DFT-HSE06 predicts that a neutral Al vacancy (site 5 of 6) in GaAl<sub>6</sub>Sb<sub>7</sub> (R3m, rhombohedral) (42-atom supercell) (remark: doubtful: a hybrid seldom loses a moment, so this one has probably kept a false state from its start) has a calculated widest gap near the Fermi level of 0.460 eV, a calculated gap between filled and empty levels of 0.000 eV, a net spin moment of the cell of 0.000 μB and a largest spin moment on one atom of 0.001 μB. vdW-DF3-opt2 gives ordered Sn<sub>0.375</sub>Ge<sub>0.625</sub> (Cm, monoclinic) a density of states within about 0.4 eV of the Fermi level of 0.102 states/eV per atom. DFT-HSE06 predicts that a (10-10) thin film of Sc<sub>3</sub>RhNi<sub>2</sub>Sn<sub>3</sub> (roughly 13 angstroms thick, using the ordered phase's crystallographic axes, outermost scandium atoms replaced by titanium) has a calculated band gap of 0.00 eV. DFT-PBEsol gives AgAu<sub>7</sub>Sn<sub>8</sub>Sb<sub>8</sub> (P1, triclinic) (remark: doubtful) a density of states within about 0.4 eV of the Fermi level of 0.324 states/eV per atom. DFT-r2SCAN predicts that a Ga-for-Al substitution in antiperovskite Y<sub>3</sub>AlC (1 out of 8) has a calculated gap between filled and empty levels of 0.000 eV. vdW-DF3-opt1 predicts that a 2D form of In<sub>2</sub>PbF<sub>4</sub> (I4/mmm, tetragonal) (3-layer stack) has an ionization potential of 4.90 eV. PBEsol+DMFT gives the (010) surface of LaYCo2 (Amm2) (8.0 Å film) a largest lasting moment of a d shell in the paramagnet of 0.439 μB, a largest instantaneous moment of a d shell of 1.519 μB and a mass enhancement of the quasiparticles of 1.520. DFT-PBEsol predicts that a Cl-for-Br substitution in KHBr<sub>2</sub> (I4/mcm, tetragonal) (1 out of 16) has a substitution energy of -0.35 eV. DD-RSH-CAM predicts that a neutral Sr-on-Ca antisite in SrCaNI (R3m, rhombohedral) (28-atom supercell) has a calculated widest gap near the Fermi level of 3.578 eV and a calculated gap between filled and empty levels of 3.578 eV. DFT-PBEsol gives the (101) surface plane of Ti<sub>4</sub>WGe<sub>3</sub> (I4/mcm, tetragonal) (4.5 Å thin film) a density of states within about 0.2 eV of the Fermi level of 1.059 states/eV per atom. mBEEF predicts that the (010) surface plane of PtSeTe (P2<sub>1</sub>/m, monoclinic) (9.8 Å thin film) (remark: doubtful: it includes the strain energy of another functional's geometry) has a surface energy of 0.81 J/m². PBEsol+DMFT gives Mn<sub>2</sub>Pt<sub>10</sub>AsP (I4/mmm, tetragonal) a largest lasting moment of a d shell in the paramagnet of 4.064 μB and a largest instantaneous moment of a d shell of 4.150 μB. DFT-HSE06 predicts that Bi substituting for Pd (site 2 of 2) in TiAl3-type Pd3In (I4/mmm) (1 in 24) (remark: doubtful: it includes the strain energy of another functional's geometry) has a substitution energy of 1.02 eV. DFT-HSE06 gives the (001) surface of V (Pm-3n) (11.2 Å film) a work function of 4.29 eV. In experiments on V (bcc, Im-3m), the work function is 4.09 eV (thermal work function). r2SCAN+rVV10 predicts that a neutral Co-on-Al antisite in Hf<sub>3</sub>RhCoCuAl<sub>3</sub> (P-6, hexagonal) (27-atom supercell, referenced to the pure elements) (remark: doubtful: it includes the strain energy of another functional's geometry) has a formation energy of 1.09 eV. DFT (LDA) predicts that SrAg2Te2 (P-3m1) has a hole mass (harmonic mean over directions) of 0.172 m_e. GAM gives the (110) surface plane of TiW<sub>2</sub>CrN<sub>2</sub> (P4mm, tetragonal) (8.4 Å thin film) (remark: doubtful: it includes the strain energy of another functional's geometry) a surface energy of 2.17 J/m². DFT-PBEsol gives a neutral Cu-on-Ge antisite in YCu6Ge2 (P4/mmm) (36-atom cell) a density of states within about 0.4 eV of the Fermi level of 0.346 states/eV per atom. DFT-HSE06 predicts that In<sub>3</sub>Al<sub>2</sub>P<sub>4</sub>Sb (R3m, rhombohedral) has a calculated band gap of 1.08 eV. DFT (LDA) predicts that the (010) surface plane of Sc<sub>2</sub>SbBi (Pbcm, orthorhombic) (3.6 Å thin film) has an electron affinity of 5.07 eV. DFT-HSE06 predicts that an In-for-Zn substitution in AuCu<sub>2</sub>Zn (Pmm2, orthorhombic) (1 out of 8) has a substitution energy of 0.34 eV. DFT-PBEsol predicts that W2CoNi (C2/m) has a bulk modulus of 275 GPa. DFT-PBEsol predicts that Ta4Mo2ZnGa3 (Amm2) has a density of states within about 0.4 eV of the Fermi level of 0.334 states/eV per atom. DFT-PBEsol gives the (100) surface of AgCl (P42/mnm) (3.5 Å film) an electron affinity of 3.76 eV. Experiment gives AgCl (Fm-3m) an electron affinity of 3 eV.